DFT results

compound, case, theory, remark, result
aqueous cleavage of the Si-O bond of Si(OH)-O at a bridgehead of the cage Si(OSiH2O)3SiH (a cluster model of SiO2) by F⁻, "3 further explicit waters, etchant at 1 mol/L, associative path", LC-ωPBE-D3(BJ)/SMD//B3LYP-D4, this method missed its lab check, "Gibbs free energy of association of the separated reactants into the reactant complex at 25 °C 24.4 kJ/mol; relative Gibbs energy of TS1 (Si-F formation, 25 °C, separated reactants taken as zero) 54.0 kJ/mol; G(adduct intermediate) − G(separated reactants) at 25 °C 28.8 kJ/mol; G(TS2) − G(separated reactants) for the Si–O bond-breaking step at 25 °C 67.6 kJ/mol; relative free energy of the product complex (PC) at 25 °C, with the sum of the isolated reactants set to zero 27.7 kJ/mol"
Ge-Si bond breaking by F⁻(aq) in SiGe modeled as a GeH(GeH3)(SiH3)-SiH3 cluster, "3 further explicit waters, etchant at 1 mol/L, direct path with no adduct", ωB97M-V/SMD//B3LYP-D4, this method missed its lab check, "Gibbs free energy of association of the separated reactants into the reactant complex at 25 °C 34.5 kJ/mol; Gibbs energy of the first intermediate relative to the separated reactants (with the bond broken and a new group on the center, 25 °C) 166.3 kJ/mol; Gibbs free energy of the second intermediate (bond cleaved, new group on the central atom) relative to the separated reactants at 25 °C 167.8 kJ/mol; TS3 free energy referenced to the free reactants (H transfer, 25 °C) 175.6 kJ/mol; relative free energy of the product complex (PC) at 25 °C, with the sum of the isolated reactants set to zero 59.7 kJ/mol"
"reaction of OH⁻ with Ge(OSiH3)(SiH3)2-SiH3 in water, breaking the Ge–Si bond (cluster model of native-oxide-covered SiGe)", "3 further explicit waters, etchant at 1 mol/L, associative path", PBE0-D3(BJ)/SMD//B3LYP-D4, this method missed its lab check, "Gibbs free energy of association of the separated reactants into the reactant complex at 25 °C 32.2 kJ/mol; Gibbs energy change from the separated reactants to the first intermediate (adduct) at 25 °C 23.3 kJ/mol; Gibbs free energy of the second intermediate (bond cleaved, new group on the central atom) relative to the separated reactants at 25 °C 90.7 kJ/mol; TS3 free energy referenced to the free reactants (H transfer, 25 °C) 89.9 kJ/mol; relative free energy of the product complex (PC) at 25 °C, with the sum of the isolated reactants set to zero 8.2 kJ/mol"
"breaking of the Hf-O bond in a cluster model of HfO2, Hf(OH)3-OHf(OH)3, by aqueous H2O2 along a pathway that preserves the latter's O-O bond", "3 further explicit waters, etchant at 1 mol/L, a path on which the metal first binds the new group", ωB97M-V/SMD//B3LYP-D4, "this method missed its lab check; includes the metal's uptake of water; the metal may hold too few waters; forms with a further bridge, which can be much lower, were left out", "Gibbs free energy of association of the separated reactants into the reactant complex at 25 °C -54.1 kJ/mol; relative Gibbs energy of TS1 (Hf-O formation, 25 °C, separated reactants taken as zero) -41.6 kJ/mol; Gibbs free energy at 25 °C of intermediate Int1 (after the metal binds a new ligand other than water, before bond cleavage) referenced to the infinitely separated reactants -75.7 kJ/mol; relative free energy of the second transition structure (H transfer) at 25 °C, with the sum of the isolated reactants set to zero -75.4 kJ/mol; Gibbs free energy change at 25 °C from the separated reactants to the second intermediate, with the bond intact and a new non-water ligand on the metal center -85.9 kJ/mol; G(TS3) − G(separated reactants) at 25 °C for forming the Hf–O bond with 2 H transfers -59.7 kJ/mol"
peracetic acid-mediated oxidation of the Si–H bond of SiH(GeH3)F-H (a molecular model of SiGe) in water, "3 further explicit waters, etchant at 1 mol/L, multistep oxidation", r2SCAN-D4/SMD//B3LYP-D4, this method missed its lab check, "Gibbs free energy of association of the separated reactants into the reactant complex at 25 °C 23.9 kJ/mol; ΔG_TS1 referenced to the separate reactants (Si–O bond making and H transfer, T = 25 °C) 29.0 kJ/mol; G(adduct intermediate) − G(separated reactants) at 25 °C 29.5 kJ/mol; Gibbs free energy of TS2 (H–O formation, Si–H and O–O cleavage, H transfer) relative to the separated reactants at 25 °C 43.0 kJ/mol; relative free energy of the product complex (PC) at 25 °C, with the sum of the isolated reactants set to zero -420.7 kJ/mol"
reaction of the OH⁻ anion with InF2(H2O)–OIn(OH)2(H2O) (model compound for In2O3) that cleaves the In–O linkage in water, "3 further explicit waters, etchant at 1 mol/L, hydrolysis", LC-ωPBE-D3(BJ)/SMD//B3LYP-D4, "this method missed its lab check; includes the metal's uptake of water; the metal may hold too few waters; forms with a further bridge, which can be much lower, were left out", "Gibbs free energy of association of the separated reactants into the reactant complex at 25 °C -80.7 kJ/mol; transition-state Gibbs energy with respect to the separated reactants (In–O scission, 25 °C) -39.5 kJ/mol; relative free energy of the product complex (PC) at 25 °C, with the sum of the isolated reactants set to zero -50.5 kJ/mol"
Sn-O bond-breaking step in the wet etch of Sn(OH)3-OSi(OH)3 (cluster model of Sn silicate) by aqueous H2O2 (O-O bond retained), "3 further explicit waters, etchant at 1 mol/L, a path on which the metal first binds the new group", ωB97M-V/C-PCM//B3LYP-D4, "this method missed its lab check; includes the metal's uptake of water; the metal may hold too few waters; forms with a further bridge, which can be much lower, were left out", "Gibbs free energy of association of the separated reactants into the reactant complex at 25 °C -45.1 kJ/mol; relative Gibbs energy of TS1 (Sn-O formation, 25 °C, separated reactants taken as zero) -21.0 kJ/mol; Gibbs free energy at 25 °C of intermediate Int1 (after the metal binds a new ligand other than water, before bond cleavage) referenced to the infinitely separated reactants -37.8 kJ/mol; Gibbs free energy of TS2 (2 H transfers) relative to the separated reactants at 25 °C -5.1 kJ/mol; Gibbs free energy change at 25 °C from the separated reactants to the second intermediate, with the bond intact and a new non-water ligand on the metal center -25.0 kJ/mol; G_rel of the 3rd TS (Sn-O bond-breaking step, T = 25 °C, zero at isolated reactants) 5.8 kJ/mol"
"OH⁻-mediated Si–N bond scission in aqueous solution at a Si(OH)-NH vertex of the Si4(NH)6 cage (silicon nitride cluster model, H on the other vertices)", "3 further explicit waters, etchant at 1 mol/L, associative path", ωB97M-V/SMD//B3LYP-D4, this method missed its lab check, "Gibbs free energy of association of the separated reactants into the reactant complex at 25 °C -10.3 kJ/mol; ΔG_TS1 referenced to the separate reactants (Si–O bond making and H transfer, T = 25 °C) 48.7 kJ/mol; G(adduct intermediate) − G(separated reactants) at 25 °C 21.4 kJ/mol; relative Gibbs energy of TS2 at 25 °C (Si-N cleavage and 2 H transfers, separated reactants set to zero) 34.8 kJ/mol; relative free energy of the product complex (PC) at 25 °C, with the sum of the isolated reactants set to zero -101.1 kJ/mol"
the aqueous cleavage of the Si-O bond of SiF3-OSi(OH)3 (a cluster model of SiO2) by water (helped by ethylenediamine), "3 further explicit waters, etchant at 1 mol/L, associative path", PBE0-D3(BJ)/SMD//B3LYP-D4, this method missed its lab check, "Gibbs free energy of association of the separated reactants into the reactant complex at 25 °C -15.6 kJ/mol; relative Gibbs energy of TS1 (Si-O formation, 25 °C, separated reactants taken as zero) 0.7 kJ/mol; Gibbs energy change from the separated reactants to the first intermediate (adduct) at 25 °C -16.7 kJ/mol; Gibbs free energy of TS2 (2 H transfers) relative to the separated reactants at 25 °C -13.8 kJ/mol; Gibbs energy ΔG of the 2nd intermediate (addition complex) relative to the infinitely separated reactants at 25 °C -65.7 kJ/mol; Gibbs energy at 25 °C of the third activated complex (formation of the Si–O bond and transfer of hydrogen) taking the separated reactants as zero -19.5 kJ/mol"
the aqueous cleavage of the P-O bond of PO(OH)2-OSi(OH)3 (a cluster model of phosphosilicate glass) by water, "3 further explicit waters, in pure water, associative path", ωB97M-V/C-PCM//B3LYP-D4, this method missed its lab check, "Gibbs free energy of association of the separated reactants into the reactant complex at 25 °C -21.5 kJ/mol; ΔG_TS1 referenced to the separate reactants (P–O bond making and H transfer, T = 25 °C) 126.2 kJ/mol; Gibbs energy change from the separated reactants to the first intermediate (adduct) at 25 °C 116.4 kJ/mol; Gibbs energy ΔG of the 2nd intermediate (addition complex) relative to the infinitely separated reactants at 25 °C 72.5 kJ/mol; Gibbs energy ΔG at 25 °C of transition state 3 (phosphorus–oxygen bond cleavage accompanied by hydrogen transfer) referenced to infinitely separated reactants 101.3 kJ/mol; relative free energy of the product complex (PC) at 25 °C, with the sum of the isolated reactants set to zero 13.0 kJ/mol"
reaction of the OH⁻ anion with In(OH)F(H2O)–NHIn(OH)2(H2O) (model compound for InN) that cleaves the In–N linkage in water, "3 further explicit waters, etchant at 1 mol/L, hydrolysis", ωB97M-V/SMD//B3LYP-D4, "this method missed its lab check; includes the metal's uptake of water; the metal may hold too few waters; forms with a further bridge, which can be much lower, were left out", "Gibbs free energy of association of the separated reactants into the reactant complex at 25 °C -53.6 kJ/mol; transition-state Gibbs energy with respect to the separated reactants (In–N scission, 25 °C) 6.7 kJ/mol; relative free energy of the product complex (PC) at 25 °C, with the sum of the isolated reactants set to zero -35.7 kJ/mol"
reaction of H3O⁺(aq) with the SiCN model cluster Si(CH2SiH3)(OH)2-NHSiH3 that hydrolyzes the Si–N bond, "3 further explicit waters, etchant at 1 mol/L, associative path", LC-ωPBE-D3(BJ)/SMD//B3LYP-D4, this method missed its lab check, "Gibbs free energy of association of the separated reactants into the reactant complex at 25 °C 24.3 kJ/mol; relative Gibbs energy of TS1 (Si-O formation, 25 °C, separated reactants taken as zero) 43.1 kJ/mol; G(adduct intermediate) − G(separated reactants) at 25 °C 31.1 kJ/mol; Gibbs energy of the Si–N cleavage/H-transfer transition state TS2 at 25 °C relative to the reactants at infinite separation 45.5 kJ/mol; relative free energy of the product complex (PC) at 25 °C, with the sum of the isolated reactants set to zero -23.4 kJ/mol"